Computed values

- monoclinic HfO2(001) after fluorination, with 7.6 F atoms/nm² in bridge sites, surface Hf atom (bonded to 4 O and 2 F, and to N of the adsorbate; 0.9 Å below the adsorbate-free surface's top heavy atom) beside intact adsorbed SiMe3(NMe2), coverage 0.95 per nm²: r2SCAN on r2SCAN+rVV10 geometries (remark: one of several forms of this termination; the surface is metastable, as it has a lower form) net Bader charge of the hafnium atom in the ground state 2.66 e, final-state partial charge on Hf from Bader analysis, including the charge of the core hole 2.79 e
- NH2- and NH-covered beta-phase Si3N4(0001) (6.0 and 6.0 per nm², respectively), Hf atom (in Cl3H5HfN3Ti; bonded to 3 N, and to 3 N of the surface) of the adsorbed product of the step Hf-N-H* + TiCl4 → Hf-N-TiCl3* + HCl (earlier: HfCl4 binds at N-H and loses Cl as HCl, then NH3 replaces the grafted group's Cl with NH2, releasing HCl (three times)), coverage 0.67 per nm²: r2SCAN on r2SCAN+rVV10 geometries (remark: the product may have lower forms) net Bader charge of the hafnium atom in the ground state 2.48 e, final-state partial charge on Hf from Bader analysis, including the charge of the core hole 2.53 e, gain in QTAIM electron population of the adsorbate due to the core hole (exaggerates the charge transfer) 0.44